Computed values

formula & space group & case & theory & remark & ε(+2/+1) − E_v [eV] & E_c − ε(+2/+1) [eV] & ε(+1/0) − E_v [eV] & E_c − ε(+1/0) [eV] & ε(0/-1) − E_v [eV] & E_c − ε(0/-1) [eV] \\
\hline
ScAl7N8 & Cm & Al-site Ta, chemically ordered alloy, 2a site, 4 N neighbors, mean bond length 1.91 Å & DD-RSH-CAM & spin-orbit coupling matters here, and is left out; less sure for a partly filled d or f shell & 3.76 & 2.26 & 4.48 & 1.54 & 5.20 & 0.81 \\